Relaxed structures from a DFT study of interstitial Cu at the P core of the 90° Shockley partial in InP (F-43m)

They can include metastable forms and reference structures, such as a clean host or a free molecule. Learned potentials proposed many of the starting structures, and made any amorphous part.

The defect in the dipole's cell (CuIn288P288, charge +1), relaxed in r2SCAN:
577
Lattice="20.4103 -20.5032 0.021 22.9027 20.5032 -0.0398 0 0 16.707" pbc="T T T"
P 11.42 -10.663 0.023
P 21.136 -7.262 0.002
P 28.305 -7.259 -0.001
In 8.953 -6.364 0.017
In 23.544 -6.401 -0.001
In 30.704 -6.424 0.018
P 37.696 -3.928 0.006
P 8.854 -3.811 0.015
P 23.692 -3.838 -0.005
P 30.783 -3.846 0.003
In 3.969 -2.978 0.007
In 18.927 -2.985 -0.004
In 1.117 0.428 0.004
In 8.187 0.407 0.034
P 36.892 2.942 0.007
P 22.065 2.99 -0.011
In 17.373 3.903 -0.006
In 24.475 3.869 -0.011
In 39.32 3.858 -0.022
P 17.44 6.447 0.003
P 24.595 6.422 -0.006
P 31.89 6.399 0.039
In 19.83 7.283 -0.006
In 27.01 7.272 0.002
In 34.332 7.263 -0.009
P 12.648 9.794 -0.016
P 19.843 9.834 0.002
P 27.052 9.83 -0.005
In 15.039 10.632 0.029
In 22.237 10.694 -0.01
In 29.469 10.69 0.01
P 29.442 13.249 -0.014
P 22.186 13.251 -0.016
In 17.395 14.023 -0.002
In 24.59 14.105 -0.021
In 19.646 17.493 -0.031
P 3.538 -0.441 0.067
In 31.759 3.86 0.129
P 15.004 13.187 0.084
In 14.542 0.595 0.195
In 33.176 -3.022 0.256
Cu 33.525 1.691 0.264
P 33.96 -0.506 0.982
In 12.054 0.597 1.463
P 36.036 -0.595 1.786
P 12.754 -3.718 1.928
In 12.675 -6.294 2.03
P 30.052 -0.505 2.023
In 25.381 0.442 1.99
In 40.864 0.45 2.045
P 11.424 3.04 2.013
In 6.758 3.897 2.031
In 13.785 3.943 2.046
In 9.067 7.283 2.028
In 23.231 17.51 2.05
P 22.851 20.056 2.048
P 17.634 -17.506 2.098
In 20.047 -16.645 2.098
P 19.917 -14.093 2.094
P 27.084 -14.059 2.066
In 15.05 -13.254 2.102
In 22.325 -13.24 2.091
P 15.04 -10.68 2.095
P 22.286 -10.684 2.088
P 29.45 -10.676 2.075
In 31.859 -9.894 2.084
In 10.218 -9.758 2.118
In 17.47 -9.819 2.096
In 24.686 -9.823 2.088
P 17.517 -7.254 2.099
P 24.718 -7.267 2.085
P 31.844 -7.35 2.088
P 10.233 -7.176 2.103
In 19.944 -6.403 2.092
In 27.117 -6.428 2.084
P 27.221 -3.867 2.075
P 5.226 -3.816 2.107
P 20.096 -3.843 2.096
In 36.514 -3.126 2.103
In 22.518 -2.969 2.078
In 29.614 -3.049 2.095
In 7.649 -2.913 2.141
In 15.279 -2.926 2.058
P 15.904 -0.44 2.115
P 22.943 -0.428 2.056
In 4.789 0.431 2.132
In 18.275 0.427 2.105
P 4.394 2.977 2.071
P 18.503 2.984 2.081
P 25.695 2.99 2.065
In 28.135 3.833 2.086
In 35.593 3.757 2.104
In 20.893 3.855 2.083
P 35.518 6.337 2.075
P 21.004 6.412 2.085
P 28.239 6.395 2.084
P 13.84 6.478 2.079
In 16.243 7.266 2.091
In 23.4 7.283 2.085
In 30.664 7.252 2.144
P 16.244 9.814 2.11
P 23.437 9.841 2.082
P 30.707 9.826 2.098
In 18.636 10.66 2.091
In 25.845 10.701 2.083
P 18.589 13.214 2.093
P 25.814 13.261 2.072
In 20.975 14.085 2.075
In 28.23 14.129 2.078
P 20.842 16.642 2.058
In 34.217 -6.506 2.205
P 7.24 -0.376 2.253
P 33.05 2.866 2.25
P 34.149 -3.949 2.38
In 32.327 0.366 2.795
P 12.319 -0.418 3.853
In 28.809 0.411 4.048
In 37.121 0.439 4.019
In 11.646 -2.882 4.088
P 26.429 -0.445 4.132
P 39.584 -0.436 4.065
P 14.921 2.974 4.118
P 7.876 3.105 4.141
In 10.266 3.94 4.111
In 39.309 3.85 4.14
P 10.257 6.483 4.118
P 24.442 16.648 4.142
In 19.645 17.525 4.133
P 21.232 -17.52 4.185
In 23.634 -16.661 4.185
P 16.284 -14.098 4.185
P 23.508 -14.107 4.18
In 25.903 -13.253 4.172
In 18.708 -13.241 4.181
P 11.422 -10.676 4.198
P 18.679 -10.684 4.179
P 25.853 -10.701 4.174
In 28.249 -9.877 4.168
In 13.838 -9.762 4.175
In 21.094 -9.83 4.176
P 21.138 -7.272 4.174
P 28.244 -7.334 4.174
P 13.861 -7.181 4.152
In 30.655 -6.601 4.186
In 16.312 -6.362 4.183
In 23.541 -6.406 4.171
In 9.033 -6.234 4.195
P 30.631 -4.073 4.17
P 37.706 -3.899 4.196
P 16.429 -3.8 4.189
P 23.679 -3.849 4.166
P 9.068 -3.631 4.199
In 3.943 -2.99 4.185
In 18.895 -2.964 4.177
In 26.08 -2.994 4.161
P 3.544 -0.448 4.176
P 19.358 -0.432 4.233
In 1.143 0.434 4.154
In 14.715 0.401 4.192
In 21.784 0.437 4.174
P 29.342 2.934 4.185
P 22.082 2.988 4.165
P 36.866 2.979 4.171
In 17.308 3.832 4.161
In 24.493 3.86 4.159
P 31.885 6.346 4.24
P 17.407 6.392 4.177
P 24.614 6.42 4.165
In 19.801 7.249 4.172
In 34.316 7.246 4.174
In 12.653 7.29 4.166
In 27.028 7.286 4.171
P 12.64 9.832 4.17
P 19.829 9.805 4.175
P 27.081 9.852 4.166
In 15.045 10.626 4.2
In 22.222 10.677 4.17
In 29.501 10.737 4.179
P 15.02 13.172 4.244
P 22.177 13.234 4.162
P 29.512 13.315 4.16
In 17.394 14.045 4.183
In 24.579 14.093 4.158
In 8.363 0.588 4.381
In 31.81 3.775 4.372
In 32.918 -3.144 4.493
P 32.226 -0.67 5.22
In 10.848 0.589 5.652
P 30.134 -0.643 5.978
P 36.121 -0.502 6.138
In 29.563 -3.144 6.246
In 40.836 0.434 6.154
In 25.338 0.461 6.246
P 11.431 3.038 6.175
In 20.884 3.84 6.249
In 13.82 3.858 6.221
P 13.834 6.415 6.235
In 9.066 7.272 6.22
P 25.805 13.242 6.243
In 20.974 14.092 6.246
In 28.22 14.105 6.242
P 20.838 16.652 6.223
In 23.228 17.521 6.227
P 22.859 20.072 6.197
P 17.606 -17.518 6.27
In 20.027 -16.66 6.271
P 19.905 -14.104 6.272
P 27.082 -14.068 6.274
In 22.315 -13.252 6.269
In 15.08 -13.215 6.273
P 15.054 -10.652 6.259
P 22.276 -10.694 6.268
P 29.448 -10.683 6.259
In 31.852 -9.884 6.286
In 10.219 -9.762 6.285
In 17.483 -9.811 6.265
In 24.674 -9.835 6.259
P 17.528 -7.253 6.257
P 24.7 -7.28 6.263
P 31.844 -7.341 6.296
P 10.233 -7.179 6.28
In 27.101 -6.461 6.265
In 19.952 -6.403 6.261
In 12.673 -6.297 6.265
P 27.174 -3.906 6.263
P 5.206 -3.847 6.263
P 20.1 -3.848 6.254
P 12.742 -3.715 6.269
In 36.514 -3.051 6.271
In 22.52 -2.978 6.256
In 7.617 -2.921 6.265
In 15.247 -2.91 6.3
P 6.996 -0.435 6.314
P 22.941 -0.439 6.261
In 4.63 0.424 6.297
In 18.116 0.433 6.307
P 4.384 2.981 6.259
P 18.48 2.979 6.255
P 25.685 3.003 6.254
In 6.758 3.885 6.258
In 28.119 3.859 6.253
In 35.645 3.858 6.29
P 20.999 6.4 6.257
P 28.233 6.415 6.263
P 35.561 6.412 6.261
In 16.227 7.248 6.264
In 23.399 7.268 6.252
In 30.662 7.267 6.309
P 16.238 9.8 6.285
P 23.434 9.827 6.255
P 30.704 9.837 6.27
In 18.633 10.647 6.261
In 25.844 10.684 6.254
P 18.594 13.2 6.259
In 34.236 -6.542 6.361
P 15.657 -0.374 6.416
P 33.223 2.944 6.437
P 34.2 -3.995 6.475
In 33.856 0.473 6.843
P 10.576 -0.436 8.028
In 29.081 0.437 8.194
In 37.366 0.399 8.171
In 25.896 -13.205 8.347
P 25.871 -10.655 8.349
In 28.275 -9.827 8.345
P 13.894 -7.228 8.329
P 37.699 -3.934 8.345
P 16.482 -3.841 8.345
P 23.682 -3.841 8.349
In 26.084 -2.967 8.343
In 11.272 -2.903 8.261
P 19.358 -0.451 8.345
P 39.75 -0.456 8.281
P 26.613 -0.435 8.261
In 21.758 0.442 8.33
P 7.933 2.979 8.323
P 22.069 2.99 8.342
P 29.386 2.975 8.316
P 14.999 3.108 8.334
In 10.293 3.891 8.275
In 17.372 3.904 8.347
In 24.482 3.867 8.341
In 39.296 3.855 8.329
P 10.253 6.438 8.3
P 24.599 6.421 8.347
In 12.654 7.243 8.324
In 19.829 7.281 8.346
P 12.647 9.787 8.336
P 27.054 9.827 8.348
In 22.236 10.693 8.342
P 22.186 13.25 8.335
P 29.443 13.244 8.34
In 17.395 14.019 8.344
In 24.59 14.104 8.331
P 24.46 16.659 8.313
In 19.646 17.491 8.319
P 21.222 -17.523 8.36
In 23.62 -16.659 8.363
P 16.281 -14.092 8.364
P 23.512 -14.1 8.358
In 18.705 -13.237 8.362
P 11.418 -10.665 8.379
P 18.674 -10.677 8.359
In 13.846 -9.795 8.354
In 21.09 -9.824 8.356
P 21.132 -7.264 8.356
P 28.3 -7.27 8.353
In 8.953 -6.365 8.371
In 16.335 -6.393 8.351
In 23.54 -6.403 8.353
In 30.7 -6.445 8.373
P 30.78 -3.875 8.359
P 8.854 -3.812 8.369
In 3.97 -2.979 8.359
In 18.925 -2.985 8.35
P 3.541 -0.442 8.42
In 1.121 0.427 8.357
In 8.187 0.405 8.388
P 36.877 2.932 8.353
P 17.438 6.449 8.354
P 31.884 6.362 8.396
In 27.016 7.269 8.354
In 34.308 7.26 8.352
P 19.841 9.832 8.351
In 15.042 10.615 8.379
In 29.474 10.683 8.363
P 15.011 13.165 8.43
In 14.543 0.595 8.548
In 31.858 3.789 8.476
In 33.181 -3.1 8.621
P 33.942 -0.629 9.25
In 12.054 0.596 9.817
P 36.011 -0.637 10.098
P 12.753 -3.718 10.282
P 30.018 -0.503 10.345
In 25.368 0.446 10.347
P 17.628 -17.509 10.443
In 20.042 -16.647 10.449
P 19.914 -14.095 10.447
P 27.082 -14.063 10.42
In 22.323 -13.242 10.445
P 15.037 -10.686 10.448
P 22.284 -10.686 10.441
P 29.446 -10.685 10.429
In 31.856 -9.911 10.438
In 17.466 -9.822 10.449
In 24.683 -9.825 10.441
P 31.843 -7.371 10.442
P 24.715 -7.269 10.438
In 19.941 -6.405 10.446
In 27.114 -6.43 10.435
In 12.674 -6.295 10.384
P 27.217 -3.869 10.425
In 36.523 -3.152 10.447
In 29.611 -3.051 10.437
In 22.514 -2.97 10.433
In 15.279 -2.926 10.412
P 22.935 -0.428 10.413
In 40.867 0.449 10.385
P 4.393 2.974 10.425
P 11.424 3.039 10.367
P 18.503 2.985 10.434
P 25.702 2.992 10.418
In 35.552 3.726 10.438
In 28.15 3.83 10.423
In 6.757 3.893 10.385
In 13.785 3.941 10.4
In 20.893 3.855 10.435
P 35.51 6.318 10.425
P 21.003 6.412 10.437
P 28.242 6.394 10.438
P 13.839 6.476 10.434
In 9.064 7.275 10.382
In 16.243 7.262 10.446
In 23.401 7.282 10.436
P 23.436 9.84 10.434
In 18.636 10.655 10.442
In 25.845 10.7 10.434
P 18.59 13.207 10.439
P 25.813 13.26 10.425
In 20.976 14.081 10.427
In 28.23 14.128 10.43
P 20.846 16.638 10.406
In 23.233 17.508 10.401
P 22.853 20.055 10.398
In 15.036 -13.262 10.453
In 10.216 -9.759 10.472
P 17.515 -7.257 10.453
P 10.233 -7.176 10.458
P 5.225 -3.817 10.46
P 20.092 -3.844 10.45
In 7.649 -2.914 10.495
P 15.904 -0.44 10.47
In 4.789 0.43 10.486
In 18.275 0.428 10.46
In 30.673 7.24 10.488
P 16.244 9.81 10.468
P 30.708 9.819 10.454
In 34.227 -6.565 10.563
P 7.241 -0.377 10.607
P 33.03 2.887 10.623
P 34.177 -4.024 10.73
In 32.319 0.422 10.929
P 12.319 -0.418 12.208
In 37.134 0.427 12.316
In 11.646 -2.882 12.442
P 39.594 -0.442 12.405
In 28.812 0.42 12.388
P 21.23 -17.521 12.535
In 23.632 -16.662 12.537
P 16.281 -14.104 12.534
P 23.506 -14.109 12.533
In 25.902 -13.256 12.526
In 18.705 -13.245 12.533
P 18.677 -10.687 12.532
P 25.849 -10.704 12.527
In 28.246 -9.883 12.521
In 13.837 -9.764 12.527
In 21.092 -9.832 12.53
P 21.137 -7.273 12.528
P 28.238 -7.34 12.525
P 13.861 -7.183 12.506
In 30.649 -6.615 12.534
In 16.311 -6.363 12.537
In 23.541 -6.406 12.524
In 9.032 -6.234 12.548
P 30.62 -4.09 12.511
P 37.72 -3.921 12.539
P 16.429 -3.801 12.544
P 23.68 -3.849 12.519
In 3.943 -2.99 12.538
In 18.895 -2.964 12.532
In 26.081 -2.991 12.512
P 3.542 -0.449 12.529
P 26.433 -0.443 12.482
In 1.142 0.433 12.505
In 14.715 0.401 12.547
In 21.785 0.437 12.533
P 29.334 2.941 12.545
P 14.921 2.974 12.473
P 22.08 2.988 12.518
P 36.858 2.964 12.504
P 7.876 3.104 12.496
In 17.308 3.832 12.515
In 39.303 3.842 12.485
In 10.266 3.938 12.465
In 24.492 3.86 12.506
P 17.406 6.392 12.533
P 24.613 6.421 12.518
P 10.256 6.481 12.473
In 19.8 7.25 12.525
In 34.316 7.24 12.518
In 12.652 7.287 12.522
In 27.026 7.288 12.518
P 12.64 9.828 12.527
P 19.827 9.806 12.529
P 27.079 9.853 12.518
In 22.222 10.677 12.523
In 29.5 10.738 12.528
P 22.176 13.234 12.516
P 29.511 13.316 12.513
In 17.4 14.025 12.533
In 24.579 14.093 12.511
P 24.441 16.647 12.496
In 19.653 17.518 12.483
P 11.422 -10.68 12.551
P 9.068 -3.63 12.553
P 19.358 -0.432 12.589
P 31.884 6.348 12.609
In 15.048 10.614 12.564
P 15.025 13.158 12.617
In 8.363 0.587 12.735
In 31.805 3.775 12.688
In 32.921 -3.191 12.794
P 32.196 -0.697 13.359
In 10.847 0.589 14.007
P 30.171 -0.634 14.295
P 36.235 -0.536 14.485
In 40.834 0.434 14.505
P 11.431 3.038 14.529
P 22.858 20.072 14.549
P 17.607 -17.518 14.617
In 20.029 -16.66 14.622
P 19.905 -14.104 14.625
P 27.083 -14.066 14.628
In 22.316 -13.251 14.623
In 15.085 -13.218 14.622
P 15.055 -10.655 14.611
P 22.277 -10.693 14.621
P 29.45 -10.679 14.613
In 31.853 -9.878 14.641
In 10.22 -9.761 14.635
In 17.484 -9.812 14.618
In 24.676 -9.832 14.613
P 17.529 -7.254 14.61
P 24.703 -7.277 14.616
P 31.843 -7.332 14.649
P 10.233 -7.179 14.633
In 27.104 -6.455 14.616
In 19.953 -6.403 14.615
In 12.673 -6.297 14.618
P 27.184 -3.898 14.611
P 5.204 -3.845 14.617
P 20.103 -3.848 14.608
P 12.742 -3.715 14.623
In 29.575 -3.133 14.585
In 36.53 -3.1 14.614
In 22.524 -2.978 14.611
In 7.616 -2.92 14.619
P 22.952 -0.439 14.617
In 25.355 0.457 14.602
P 4.383 2.982 14.612
P 18.48 2.979 14.608
P 25.673 3.003 14.608
In 20.883 3.841 14.602
In 35.675 3.849 14.641
In 6.758 3.886 14.611
In 13.82 3.858 14.576
In 28.096 3.866 14.593
P 13.834 6.416 14.592
P 20.998 6.402 14.611
P 28.226 6.42 14.618
P 35.565 6.402 14.606
In 16.227 7.247 14.623
In 9.067 7.275 14.574
In 23.398 7.269 14.605
P 16.24 9.799 14.65
P 23.433 9.828 14.609
P 30.701 9.847 14.625
In 18.634 10.646 14.618
In 25.842 10.685 14.606
P 18.594 13.2 14.619
P 25.804 13.243 14.597
In 20.975 14.091 14.601
In 28.218 14.107 14.595
P 20.838 16.652 14.58
In 23.228 17.521 14.582
In 34.232 -6.523 14.72
In 15.247 -2.91 14.654
P 6.995 -0.434 14.669
In 4.628 0.424 14.651
In 18.116 0.433 14.662
In 30.649 7.282 14.652
P 34.187 -3.962 14.824
P 15.657 -0.374 14.771
In 33.923 0.355 14.818
P 33.26 2.902 14.839
P 10.575 -0.436 16.382
In 11.272 -2.902 16.614
P 39.76 -0.452 16.639
P 26.648 -0.435 16.615
In 29.132 0.427 16.56
In 37.382 0.417 16.559
In 10.293 3.894 16.629
P 21.222 -17.522 16.713
In 23.621 -16.657 16.716
P 16.286 -14.09 16.717
P 23.514 -14.098 16.711
In 18.71 -13.234 16.716
In 25.898 -13.201 16.7
P 18.676 -10.675 16.712
P 25.875 -10.65 16.702
In 13.849 -9.793 16.706
In 21.093 -9.822 16.71
In 28.279 -9.818 16.698
P 13.895 -7.227 16.682
In 16.336 -6.393 16.703
P 16.483 -3.84 16.699
In 26.097 -2.966 16.695
P 19.361 -0.451 16.697
In 21.761 0.441 16.682
P 7.934 2.982 16.677
P 29.349 2.976 16.667
P 15 3.108 16.688
P 10.255 6.442 16.654
In 12.655 7.249 16.678
P 24.459 16.661 16.669
